DFT results

A free-standing 0.59 nm diameter [100] nanowire of AuAl2 (Fm-3m) (9 atoms per repeat, as Al6Au3) was studied in r²SCAN (remark: partly reconstructed from the ideal cut; magnetic here, unlike the bulk, perhaps spuriously; another spin state competes), where its Fermi-level DOS per atom equals 0.262 states/(eV atom).
Randomly placed P atoms on Al sites in CuAl2 (I4/mcm) (11.9 per 100 lattice sites, or 18% of the Al sites) was studied in LDA on PBEsol geometries (remark: many defects may have changed form on relaxing; not fully relaxed), where its Fermi-level DOS per atom equals 0.29 states/(eV atom).
Within r²SCAN on PBEsol geometries, randomly placed S atoms on W sites in W (Im-3m) (3.0 per 100 lattice sites) is found to have a Fermi-level DOS per atom of 0.42 states/(eV atom).
Within r²SCAN, a free-standing 0.62 nm thick (010) film of TiSi2 (Fddd) (with a the shortest axis and c the longest, 9 atomic layers, both faces Si-terminated and cut 0.72 Å above the next Ti layer, with 4.9 N atoms/nm² adsorbed in an ordered layer on the top face) (remark: partly reconstructed from the ideal cut) is found to have a N(E_F) per atom of the conductor of 0.486 states/(eV atom).